When Bi₂SbTe₃ (P3m1) is calculated with PBE0@PBE (remark: doubtful: the step to a band edge, which was taken from another method's bands, may not hold here), the computed minimum direct energy gap is 0.557 eV.
We ran DFT-LDA on In₂AlPAs₂ (Cm) and found that its hole effective mass (harmonic mean over directions) is 0.119 m₀.
When TiTaO4 (R-3m) is calculated with GGA-PBE, the DOS within ~0.2 eV of EF is 0.711 states/eV per atom, the electron spin polarization in an energy window around EF is 95.61 % and the highest spin moment of any atom is 0.807 μB.
We ran r²SCAN on SnPtSe4 (P-3m1) (-1.5% biaxial strain in the (0001) plane) and found that its DOS within ~0.2 eV of EF is 0.080 states/eV per atom.